DFT results

formula; symmetry; system; functional; remark; ΔE relative to the Cm ordered structure (67% unlike pairs) [meV per atom]
CdZn2HgSe3Te; No. 8; ordered, space group Cm, 50% unlike pairs; Stillinger-Weber (force field); -; 2.167
CuHg2GaSe3S; Cm; Cm order with 50% unlike pairs; M06-SX; doubtful: it includes the strain energy of another functional's geometry; -9.175
Li2HgSiS3Se; No. 9; -; r²SCAN; -; 9.575
Cd3AlGa2Bi3Te3; No. 8; ordered, space group Cm, 56% unlike pairs; r2SCAN+D4; -; -0.191
LiCd2GaSe3S; No. 8; ordered, space group Cm, 50% unlike pairs; HSE06; -; 26.18
MgHgZn2TeSe3; No. 1; -; HSE12s; doubtful: it includes the strain energy of another functional's geometry; -4.688
MgAl2Nb6C3; No. 9; -; HSE06; doubtful: it includes the strain energy of another functional's geometry; 0.055
Ag2HgSiSeTe3; No. 1; -; GGA-PBEsol; -; 59.93
Mg2AgGaTe3Se; No. 1; -; r²SCAN; -; 9.090
Ag2CdSnSTe3; No. 9; -; LDA; doubtful: it includes the strain energy of another functional's geometry; 2.147
Cu2HgSiSeTe3; No. 1; -; r2SCAN-L; doubtful: it includes the strain energy of another functional's geometry; 20.72
Cu2CdGeSeS3; No. 8; ordered, space group Cm, 50% unlike pairs; HSE06; -; 22.81
Cu2ZnSiSSe3; No. 9; -; HSE06; -; 1.601
MgAg2SiTeSe3; No. 8; ordered, space group Cm, 50% unlike pairs; PET-OMAD-S (machine-learned potential); -; 78.00
Li2HgSiSSe3; Cm; Cm order with 50% unlike pairs; r²SCAN; -; 6.605
TaNb2Se6H3; Cc; -; PET-OMAD-S (machine-learned potential); doubtful: it includes the strain energy of another functional's geometry; -0.019